baddeleyite-type hafnium oxide, Y atom occupying a Hf lattice site by DFT-HSE06 (remark: the host may rearrange around Y_Hf(+1); shallow levels aren't counted) → highest stable charge 1 e
wurtzite GaN (P63mc), Ca on Ga's site next to a vacancy of N by DFT-HSE06 (remark: shallow levels aren't counted) → highest stable charge 2 e, lowest stable charge 0 e